{"compound": "SrMg₁₄ZnO₁₆", "space_group": "P4/mmm", "method": "hybrid DFT (HSE06)", "calculated electronic band gap [eV]": 4.55}